[r2SCAN] LiInS2 (lithium indium sulfide) (space group Pna2_1): powder d = 5.44 pm/V, largest d with pump and harmonic polarised alike = 10.8 pm/V, Miller ratio = 0.119 pm/V
[r2SCAN] Be2SnSiAs4 (space group I-4): powder d = 32.6 pm/V, largest d with pump and harmonic polarised alike = 44.6 pm/V, Miller ratio = 0.037 pm/V
[r2SCAN] ZnTe (zinc telluride) (space group P6_3mc): powder d = 31.5 pm/V, largest d with pump and harmonic polarised alike = 60.2 pm/V, Miller ratio = 0.101 pm/V
[r2SCAN] Pb9TiO11 (space group P4): powder d = 2.32 pm/V, largest d with pump and harmonic polarised alike = 2.93 pm/V, Miller ratio = 0.017 pm/V
[r2SCAN] MgZn2O3 (space group Cc): powder d = 4.54 pm/V, largest d with pump and harmonic polarised alike = 6.57 pm/V, Miller ratio = 0.232 pm/V
[r2SCAN] Cs2LiVO4 (space group Cmc2_1): powder d = 1.95 pm/V, largest d with pump and harmonic polarised alike = 3.06 pm/V, Miller ratio = 0.265 pm/V
[r2SCAN] AgZn3InS5 (space group P1): powder d = 6.77 pm/V, largest d with pump and harmonic polarised alike = 14.1 pm/V, Miller ratio = 0.062 pm/V
[r2SCAN] BiAlTeCl4 (space group I-4): powder d = 1.65 pm/V, largest d with pump and harmonic polarised alike = 2.26 pm/V, Miller ratio = 0.064 pm/V
[r2SCAN] GaAsO4 (gallium orthoarsenate) (space group C222_1): powder d = 0.25 pm/V, largest d with pump and harmonic polarised alike = 0.34 pm/V, Miller ratio = 0.047 pm/V
[r2SCAN] CdGa4P4S (space group R3m): powder d = 34.7 pm/V, largest d with pump and harmonic polarised alike = 51.7 pm/V, Miller ratio = 0.078 pm/V
[r2SCAN+rVV10] InCl (indium(I) chloride) (space group Cmcm): powder d = 0.00 pm/V, largest d with pump and harmonic polarised alike = 0.00 pm/V
[r2SCAN] BiTeO4 (space group C2): powder d = 1.98 pm/V, largest d with pump and harmonic polarised alike = 3.34 pm/V, Miller ratio = 0.025 pm/V
[r2SCAN] Rb2S3 (space group Cmc21): powder d = 26.5 pm/V, largest d with pump and harmonic polarised alike = 42.3 pm/V, Miller ratio = 1.413 pm/V
[r2SCAN] Mg2InSbN4 (space group Pmn2_1): powder d = 2.56 pm/V, largest d with pump and harmonic polarised alike = 3.62 pm/V, Miller ratio = 0.029 pm/V
[r2SCAN] Ca2AgSbS4 (space group Fmm2): powder d = 17.5 pm/V, largest d with pump and harmonic polarised alike = 23.9 pm/V, Miller ratio = 0.050 pm/V
[r2SCAN] Zn2AsPO7 (space group Cm): powder d = 0.88 pm/V, largest d with pump and harmonic polarised alike = 1.33 pm/V, Miller ratio = 0.079 pm/V
[r2SCAN] In3(PO4)2 (space group I-43d): powder d = 1.77 pm/V, largest d with pump and harmonic polarised alike = 2.42 pm/V, refractive index = 1.931, Miller ratio = 0.087 pm/V
[r2SCAN] YBiO2S (space group P3m1): powder d = 20.7 pm/V, largest d with pump and harmonic polarised alike = 30.9 pm/V, Miller ratio = 0.120 pm/V
[r2SCAN] Pb2ZrTiO6 (PZT 50/50) (space group I4mm): powder d = 11.8 pm/V, largest d with pump and harmonic polarised alike = 13.9 pm/V, Miller ratio = 0.093 pm/V
[r2SCAN] Se2S (space group C2): powder d = 80.9 pm/V, largest d with pump and harmonic polarised alike = 134 pm/V, Miller ratio = 0.218 pm/V
[r2SCAN] ScNbPt2Sn2 (space group Pmn2_1): powder d = 21.7 pm/V, largest d with pump and harmonic polarised alike = 27.8 pm/V, Miller ratio = 0.005 pm/V
[r2SCAN] Bi14O16(SeO4)5 (space group C2): powder d = 0.99 pm/V, largest d with pump and harmonic polarised alike = 1.72 pm/V, Miller ratio = 0.017 pm/V
[r2SCAN] AgAlSeS (space group I212121): powder d = 5.65 pm/V, largest d with pump and harmonic polarised alike = 7.73 pm/V, Miller ratio = 0.055 pm/V
[r2SCAN] BaAg2SnSe3S (space group P1): powder d = 15.2 pm/V, largest d with pump and harmonic polarised alike = 23.7 pm/V, Miller ratio = 0.074 pm/V
[r2SCAN] MgHfO3 (magnesium hafnate) (space group R3c): powder d = 2.51 pm/V, largest d with pump and harmonic polarised alike = 5.59 pm/V, Miller ratio = 0.110 pm/V
[r2SCAN] ZrRuTe (space group F-43m): powder d = 40.5 pm/V, largest d with pump and harmonic polarised alike = 55.4 pm/V, refractive index = 3.963, Miller ratio = 0.013 pm/V
[r2SCAN] Ca4YO(BO3)3 (space group Cm): powder d = 1.45 pm/V, largest d with pump and harmonic polarised alike = 2.18 pm/V, Miller ratio = 0.176 pm/V
[r2SCAN] ZnO (zinc(II) oxide) (space group P6_3mc): powder d = 12.6 pm/V, largest d with pump and harmonic polarised alike = 24.1 pm/V, Miller ratio = 0.300 pm/V
[r2SCAN] ordered In0.75Al0.25P (space group P-43m): powder d = 38.9 pm/V, largest d with pump and harmonic polarised alike = 53.2 pm/V, refractive index = 2.987, Miller ratio = 0.078 pm/V
[r2SCAN] MgS (space group R3m): powder d = 0.65 pm/V, largest d with pump and harmonic polarised alike = 0.89 pm/V, Miller ratio = 0.031 pm/V
[r2SCAN] Ti2FeNiSb2 (space group R3m): powder d = 114 pm/V, largest d with pump and harmonic polarised alike = 197 pm/V, Miller ratio = 0.016 pm/V
[r2SCAN] ZnIn4P4S (space group R3m): powder d = 45.2 pm/V, largest d with pump and harmonic polarised alike = 72.1 pm/V, Miller ratio = 0.099 pm/V